Computed values

monoclinic HgCsAsS₃ [P2₁/c] | r²SCAN+rVV10 | effective mass of electrons: 0.48 m0
orthorhombic PuCuFrSe₃ [Cmcm] | r²SCAN+rVV10 | effective mass of electrons: 9.70 m0